copper(II) metavanadate (CuV2O6) in No. 2 (-1.5% biaxial strain parallel to (010)) was studied in PBEsol (remark: doubtful), where its ε_⊥ (normal to the (010) plane) equals -3.679 %.
LuScTa2O8 in No. 8 was studied in r2SCAN, where its volume per atom equals 14 Å³/atom.
CsKNiF6 in No. 216 was studied in PBEsol, where its G_H equals 7.54 GPa, its Young's modulus (Voigt–Reuss–Hill average) equals 20.07 GPa, its second-order elastic constant C11 equals 31.83 GPa, its second-order elastic constant C12 equals 13.86 GPa and its second-order elastic constant C44 equals 6.70 GPa.
When unstrained Co2SiO4 (Pnma) is measured, the ordered moment is 3.35 μB (single crystal, for Co, Co2 site (4c), neutron diffraction). Within PBE, dicobalt silicate (Co2SiO4) in No. 227 (+3% biaxial strain parallel to (001), zero out-of-plane strain) is found to have a spin polarization around the Fermi energy of -99.71 %, a largest atomic spin magnetic moment of 2.555 μ_B and a strain energy E_s of 22.57 meV/atom.
Within r2SCAN, Pb2ZrTaO6 in P4/mmm (at 4 GPa) is found to have a dilatation ΔV/V of -2.043 %.
4H-carborundum in No. 186 (initial structure: P63mc) was studied in PET-MAD-S 1.6 (machine-learned potential), where its ΔE relative to R3m equals 1.97 meV/atom.
Within PET-MAD-S 1.6 (machine-learned potential), Na3Li2F5 in No. 166 (remark: without LO-TO splitting) is found to have a highest Γ-point phonon frequency of 564 cm^-1.
CSi3 in No. 156 (-1.2% strain applied along the [0001] axis) was studied in Tersoff (force field), where its strain energy E_s equals 1.917 meV/atom and its uniaxial normal stress (compression negative) equals -3.520 GPa.
InGa2P3 in R3 (on the lattice of InGa2As3) was studied in PBEsol, where its electron band mass equals 0.04 m_e.
Within PBE, Pb2HfTiO6 in No. 25 (remark: doubtful) is found to have a m_h* (harmonic average over directions) of 0.560 m_e.
Sc4CN3 in Pm-3m was studied in PBE, where its volume per atom equals 12 Å³/atom.
Sn2GeSeTe2 in P3m1 (+3% shear strain between [1-100] and [0001]) was studied in PBE (remark: doubtful: the gap is so narrow that the bands may be inverted), where its m_h* (harmonic average over directions) equals 0.077 m_e.
ilmenite-type manganese metagermanate in No. 148 (-1.2% strain applied along the [0001] axis) was studied in HSE06, where its total magnetic moment per atom equals 0.0 Bohr magnetons per atom.
Within PBE, AuBi2 in No. 225 (with the lattice vectors of AuIn2) is found to have a calculated energy band gap of 0.0 eV.
Within optB88-vdW, CuAl2SiO6 in No. 164 is found to have a total magnetic moment per atom of 0.1 Bohr magnetons per atom.
Within PBEsol, CdHgW2O8 in No. 3 (remark: doubtful) is found to have an electron band mass of 1.41 m_e.
Within PBEsol, InNaO in No. 123 (+2% biaxial strain parallel to (001), zero out-of-plane strain) is found to have a DOS within ~0.2 eV of E_F of 0.220 states/eV per atom, an average Fermi velocity of 5.604 10⁵ m/s, a strain energy E_s of 3.289 meV/atom and an average in-plane stress (tensile positive) of 1.690 GPa.
Within PW91, MnFeCo6 in No. 123 is found to have a total magnetic moment per atom of 1.6 Bohr magnetons per atom.
Within PBE, WMoN2 in C2/m (-1% uniaxial strain along [010]) is found to have a longest W bond length in the first coordination shell of 2.197 Å and a strain averaged over the two transverse directions of 0.247 %.
Within PBEsol, niobium hemicarbide (Nb2C) in No. 164 is found to have a softest optical mode frequency at q = 0 (negative if unstable) of 155.1 cm^-1.
Nb2V2WMo in C2/m was studied in PBE, where its bulk modulus K equals 211 GPa.
IrCu7 in No. 123 was studied in SevenNet-l3i5 (machine-learned potential), where its G_H equals 43.20 GPa, its Young's modulus (Voigt–Reuss–Hill average) equals 119.1 GPa, its second-order elastic constant C11 equals 190.3 GPa, its second-order elastic constant C12 equals 153.8 GPa, its second-order elastic constant C13 equals 149.0 GPa and its second-order elastic constant C33 equals 187.2 GPa.
Within PBE, NaBaNbBiO6 in No. 216 (external pressure of 4 GPa) is found to have a volume per atom of 15 Å³/atom.
Within PBE+D3(BJ), Nb2Se3Te in No. 164 (P-3m1-ordered, unlike-pair fraction 20%) is found to have a calculated energy band gap of 0.0 eV.